Calculated properties

Crystal & Symmetry & Functional & Cell volume per atom [A^3/atom] \\
\hline
YSi2TaO8 & I-4m2 & LDA & 10.8 \\